DFT results

optB88-vdW gives monoclinic GaTlRb₂Se₆ (No. 8) (remark: doubtful: it includes the strain energy of another functional's geometry) a formation energy of -0.52 eV/atom.
GGA-PBEsol predicts that YScCdAg (F-43m) has a formation energy of -0.31 eV/atom.
r²SCAN predicts that cubic Ir₇Ti (No. 225) (+1% biaxial strain in the (001) plane) (remark: without LO-TO splitting) has a highest zone-center phonon frequency of 207 cm-1.
GGA-PBEsol predicts that tetragonal Mo₂TiCN₂ (No. 107) has a volume of 10.1 Å³/atom.